Calculated properties

Within PBEsol, CoPd2Ni6 (C2/m, No. 12) is found to have a magnetization M of 0.7 μB/atom.